DFT results

crystal & symmetry & case & theory & remark & result \\
\hline
bare Rh(111) surface & - & gain peak (mostly the C-C stretch of CH bonded to two C and Ru) in the infrared difference spectrum (after less before, reacting groups only, field normal to the surface, 20 cm-1 line width) of the step RuCp2 → Ru(C5H5)* + C5H5*, 1.0 nm² per periodic cell & r2SCAN+rVV10 & such values missed their lab check in r2SCAN+rVV10; the product may have lower forms & ω_harm 1126 cm^-1 \\
aluminum fluoride & - & F knock-on, α-AlF3, recoil atom with 2 Al neighbours, 176 atoms, 0 K, launched along [-0.81 -0.19 1 0.1] at 79° to the nearest bonded neighbour, passing 0.8 Å from the F atom 3.3 Å along the track, one 35.7 eV trajectory & r²SCAN & not checked against measurements; may depend on the cell's size, as an interstitial ended nearer an image of its vacancy & stored energy of the relaxed damage 5.48 eV \\
zinc-blende SiGe & F-43m & interstitial Mn, an ordered alloy, charge 0, spin 3/2, about C3v symmetry, nucleus: Ge with 4 Si at 2.38 to 2.40 Å, 4.9 Å from the atom with the most spin & PBEsol on HSE06 geometries & the ground state is unsure; the isotropic part lacks core polarization & isotropic hyperfine coupling A_iso of the ⁷³Ge nucleus -3.65 MHz; anisotropic ⁷³Ge hyperfine coupling constant b (A∥ = a + 2b) -0.64 MHz \\
zinc-blende gallium phosphide & - & zinc–nitrogen complex (Zn_Ga–N_P), charge -1, C3v symmetry, local vibrational mode: the 2nd highest of 2 & r²SCAN & - & mode kinetic energy fraction on the defect N 0.84; angle of the mode eigenvector to a ⟨111⟩ axis at the defect's nitrogen atom 0 deg \\
the aqueous cleavage of the Ge-Si bond of GeH2(SiH3)-SiH3 (a cluster model of SiGe) by F⁻ & - & 6 further explicit waters, etchant at 1 mol/L, direct path with no adduct & ωB97M-V/SMD//B3LYP-D4 & this method missed its lab check; no saddle was found, so a constrained structure stands in for it & E(TS1) − E(separated reactants), Ge–F made and Ge–Si broken 116.4 kJ mol⁻¹; TS2 electronic energy referenced to the free reactants (Ge-O bond-forming step) 120.1 kJ mol⁻¹ \\
HfF4 (-111) surface & - & reaction Hf(NMe2)* + 3 F* → Hf vacancy + HfF3(NMe2)(g) at a top Hf atom (originally bonded to 6 F), 1.78 nm² slab cell & ωB97M-V//r2SCAN+rVV10 & not checked against measurements & ΔE_des of the etch product 3.31 eV \\
Ga7AlAs8 & F-43m & rhodium-for-aluminum substitution, atomically ordered alloy, each species in equilibrium with its pure elemental phase & rev-vdW-DF2 with HSE06 band edges & a lower state may be missing; not checked against measurements & formation energy with the Fermi level at midgap 2.12 eV; most stable charge state with the Fermi level at midgap 0.00 e \\
amorphous In-Ga-Zn oxide (In:Ga:Zn = 5:1:6) & - & Zn atom (neighbours O at 1.95, 1.97 and 1.98 Å; H at 1.66 Å; nearest metal Zn at 2.92 Å; 1.66 Å from the defect) at an O vacancy holding two H (charge +2; as one H on metal and a hydroxyl; the missing O was bonded to 1 In and 2 Zn; nearest metals Zn at 1.9 Å, Zn at 2.0 Å, In at 2.2 Å, Zn at 2.7 Å and Zn at 3.1 Å) & HSE06 ΔSCF on r2SCAN geometries & not checked against measurements; a learned potential made the glass; without the cell's charged background, about 0.2 eV higher per unit of positive charge & E_B(Zn 2p) − ⟨E_B(Zn 2p, defect-free film)⟩ 0.05 eV \\
beta-silicon nitride & - & germanium–carbon complex (Ge_Si–C_Si), charge -1, spin 1/2, about C1 symmetry, nucleus: Si with 4 N at 1.72 to 1.75 Å, 2.75 Å from the atom with the most spin & r2SCAN on HSE06 geometries & the isotropic part lacks core polarization & isotropic hyperfine interaction with the ²⁹Si nucleus -44.4 MHz; ²⁹Si anisotropic hyperfine parameter b (with A∥ = a + 2b) -2.14 MHz \\
Si(100)-(2×1):F with one F per dimer Si atom & - & one impact of a neutral 50 eV Ar atom, incident at 75° from the normal, on a line that passes 0.63 Å from F 1.5 Å above the top and 1.83 Å from F 1.5 Å above the top, slab at 0 K, at the moment of the greatest force on the projectile & RPBE on r2SCAN geometries & not checked against measurements; one trajectory, not a mean & E_pot − E_pot(slab at rest, projectile at ∞) 13.84 eV \\
platinum & Fm-3m & freestanding 1.13-nm-thick (111)-oriented thin film, thickness: 5 atomic layers, top-side adsorbate: ordered N at 7.5 atoms/nm², temperature: 300 K, transport direction: [10-1] & RPBE on rescaled PBEsol geometries & not checked against measurements & conductance per unit width in the ballistic limit 17.8 G₀/nm; ballistic conductance per unit cross-sectional area 1.20 ×10¹⁵ S/m²; per-area ballistic conductance ratio (G/A)/(G/A)_bulk 0.595; bulk-normalized conductivity (CRTA, same τ as bulk) 0.384; ballistic conductance normalized to the clean-film value in the same crystallographic direction 0.653 \\
aqueous half-reaction [TiOF(H2O)4]⁺ + e⁻ ⇌ [TiF(OH)2(H2O)3] & - & - & ωB97M-V/SMD//B3LYP-D4 with 12 explicit outer waters & the method's mean absolute error on like measurements is 0.19 V & standard half-cell reduction potential versus SHE -0.30 V \\
AlH(CH3)2* → AlH(CH3)* + CH3* on the (110) face of NiAl, Al/Ni-terminated, with 7.5 CH3 nm⁻² preadsorbed & - & slab cell with a surface area of 0.94 nm² & RPBE//rev-vdW-DF2 & the layer rearranges into a lower form than its reference; an adsorbed state may be short-lived; the barrier may be far too high, as the path may not begin at the reactant's lowest pose; counts from the reactant's rearranged layer; the top may be too high, as its layer is in a higher form than the reactant's; the reactant is unbound in this method, so this means little & activation energy from the adsorbed reactant 0.84 eV \\
gallium zinc oxide (amorphous, 2 Ga per 1 Zn) & - & O atom (bonded to 2 Ga and 1 Zn; 2.40 Å from the defect) at interstitial H (charge -1; as H on metal; nearest metals Ga at 1.6 Å, Ga at 2.5 Å, Zn at 2.6 Å, Ga at 2.9 Å and Ga at 3.1 Å) & r²SCAN & not checked against measurements; a learned potential made the glass; usually not the lowest form at this charge; without the cell's charged background, about 0.2 eV higher per unit of positive charge; with the core hole its sign may differ & initial-state O 1s core-level binding energy shift relative to the O average in the defect-free film -0.11 eV; initial-state O 1s core-level binding energy shift relative to the same atom in the defect-free structure -0.21 eV \\
GaAs(110) (bare) & - & band of the Ga-N stretch of N bonded to two C and Ga (mixed with the skeletal bend at N bonded to two C and Ga; the higher in wavenumber of 2 such; one mode per cell) at the reacting site after the step SiMe3(NMe2) → SiMe3* + NMe2*, 1.4 nm² per periodic cell & PBEsol & not checked against measurements; the product may have lower forms & absolute IR intensity A per cell (E-field perpendicular to the surface) 2.4 km/mol \\
single Sr atom on freestanding 1T-PtS2 monolayer with two S vacancies at nearest sites on opposite faces & - & as adsorbed, periodic sheet model with 46 atoms & r2SCAN+rVV10 & - & HOMO energy relative to the vacuum level on the atom's side -4.92 eV; lowest unoccupied molecular orbital (LUMO) energy with respect to the vacuum on the atom's side of the sheet -4.28 eV \\
ferroelectric orthorhombic hafnium oxide & - & interstitial iron atom & DD-RSH-CAM & a lower state may be missing; a further charge may be stable; this method missed its lab check & lowest stable charge state -2 e \\
CH3I on Al/Cu-terminated θ-CuAl2(101) & - & - & rev-vdW-DF2 & - & d(C–H) in the adsorbate 1.09 Å; d(C–I) in the adsorbate 2.19 Å \\
O vacancy with 2 N in place of 2 O beside it near the interface of amorphous HfO2 on monolayer MoS2 & - & in the amorphous HfO2, 1.1 Å away from interface 1 & TASK & one site in one model; involves a charge at which two N have bonded as N2 or its anion; the defect moves or rebonds away from this site; includes a wider rearrangement of the stack; the same calculation in HSE06 missed its lab check & (+6/+4) charge transition level above the VBM of monolayer MoS2 1.62 eV; (+4/+3) charge transition level above the VBM of monolayer MoS2 1.59 eV; (+3/0) charge transition level above the VBM of monolayer MoS2 1.53 eV \\
SiCl(CH3)3* dissociation into SiCl(CH3)2* and CH3* on Ni(111) & - & - & rev-vdW-DF2 & not checked against measurements & reaction energy at infinite separation of the adsorbed species -0.54 eV \\
dissociation of adsorbed CH3F into adsorbed CH3 and F on the Hf/N-terminated HfN(100) surface & - & - & r2SCAN+rVV10//rev-vdW-DF2 & not checked against measurements & reaction energy at infinite separation of the adsorbed species -3.53 eV \\
wurtzite AlN & P63mc & Hf on Al's site next to a vacancy of N, net spin 2 μB at charge 0 and 1 μB at charge -1 & DD-r2SCAN & such values missed their lab check & classical (Franck-Condon) emission energy for radiative electron capture at charge 0 1.06 eV; vertical optical transition energy for electron ionization at q = -1 2.49 eV; E_em for hole capture at q = -1 (vertical, if radiative) 4.15 eV; vertical photoionization energy for hole emission from charge state 0 5.59 eV \\
SiO2(101) (α-cristobalite, 4.9 single silanols/nm²) & - & band of the Si-O stretch of O bonded to Hf and Si (mixed with the Hf-O stretch of O bonded to Hf and Si; one mode per cell) at the reacting site before the step O-Hf(C5H5)(NMe2)2* → O-HfH(C5H5)(NMe2)* + MeN=CH2 (earlier: HfCp(NMe2)3 binds at O-H and loses NMe2 as HNMe2), 1.6 nm² per periodic cell & PBEsol & - & average bond length for the stretching mode 1.612 Å \\
rock salt ZnO with Li on 8.33% of the cation sites and B on 8.33% of the cation sites & - & stress-free, one quasi-random Zn40Li4B4O48 cell & r2SCAN+rVV10 & this method missed its lab check & relative energy with respect to the wurtzite phase 137.4 meV per formula unit \\